the tetragonal Fe2B(001)/cubic PaN(100) interface was studied in r²SCAN+rVV10, where its work of separation per unit area equals 5.06 J m-2, its shortest interatomic distance across the interface equals 1.52 Å and its work function difference (Fe2B minus PaN) equals 2.65 eV.

Within r²SCAN+rVV10, Fm-3m Ag(110) on Pnma LaScO3(001) (remark: this method failed a lab check: work of separation) is found to have a work of separation per unit area of 0.959 J m-2.

the orthorhombic NiB(111)/cubic NiSi2(110) interface was studied in r²SCAN+rVV10, where its work of separation per unit area equals 2.63 J m-2, its shortest interatomic distance across the interface equals 1.99 Å and its work function difference (NiB minus NiSi2) equals 0.603 eV.

the tetragonal BiOI(001)/cubic BP(100) interface was studied in r²SCAN+rVV10, where its work of separation per unit area equals 0.212 J m-2.

Within r²SCAN+rVV10, the monoclinic La2Si2O7(100)/hexagonal BaAgSb(0001) interface is found to have a work of separation per unit area of 1.23 J m-2, a shortest interatomic distance across the interface of 2.57 Å and an interface dipole Δ of -0.236 eV.

the cubic Ca(111)/cubic YIr2(111) interface was studied in r²SCAN+rVV10, where its work of separation per unit area equals 2.47 J m-2, its shortest interatomic distance across the interface equals 2.67 Å and its work function difference (Ca minus YIr2) equals -0.495 eV.

the cubic ScAuSn(100)/tetragonal Ca4Bi2O(001) interface was studied in r²SCAN+rVV10, where its work of separation per unit area equals 1.40 J m-2, its shortest interatomic distance across the interface equals 3.06 Å and its interface dipole Δ equals 1.38 eV.

Within r²SCAN+rVV10, the orthorhombic SrRuO3(101)/cubic TbN(100) interface (remark: this method failed a lab check: work of separation) is found to have a work of separation per unit area of 2.44 J m-2.

the tetragonal Ba2ZrS4(001)/cubic Rb2TeCl6(100) interface was studied in r²SCAN+rVV10, where its work of separation per unit area equals 0.278 J m-2, its shortest interatomic distance across the interface equals 3.12 Å and its interface dipole Δ equals 0.432 eV.

the hexagonal Tm(10-10)/cubic BaNbO3(100) interface was studied in r²SCAN+rVV10, where its work of separation per unit area equals 2.35 J m-2, its shortest interatomic distance across the interface equals 2.29 Å and its work function difference (Tm minus BaNbO3) equals 1.18 eV.

the tetragonal Ta2B(001)/cubic TiN(100) interface was studied in r²SCAN+rVV10, where its work of separation per unit area equals 3.77 J m-2, its shortest interatomic distance across the interface equals 2.19 Å and its work function difference (Ta2B minus TiN) equals 2.05 eV.

Fm-3m Ag(110) on I41/amd CaCrO4(100) was studied in r²SCAN+rVV10 (remark: this method failed a lab check: work of separation), where its work of separation per unit area equals 0.663 J m-2.

Within r²SCAN+rVV10, the cubic HfB12(110)/monoclinic ScTaO4(110) interface (remark: this method failed a lab check: work of separation) is found to have a work of separation per unit area of 2.14 J m-2.

Within r²SCAN+rVV10, the orthorhombic Cu2SnTe3(010)/cubic ZrN(100) interface is found to have a work of separation per unit area of 1.03 J m-2, a shortest interatomic distance across the interface of 2.91 Å and a work function difference (Cu2SnTe3 minus ZrN) of 2.36 eV.

the rhombohedral NaYS2(10-14)/monoclinic Ga2Se3(010) interface was studied in r²SCAN+rVV10, where its work of separation per unit area equals 0.638 J m-2, its shortest interatomic distance across the interface equals 2.35 Å and its interface dipole Δ equals -1.17 eV.

Within r²SCAN+rVV10, the tetragonal BiOBr(001)/TiO2(110) (P42/mnm) interface, lattice match 2 is found to have a work of separation per unit area of 0.243 J m-2, a shortest interatomic distance across the interface of 2.98 Å and an interface dipole Δ of 0.0713 eV.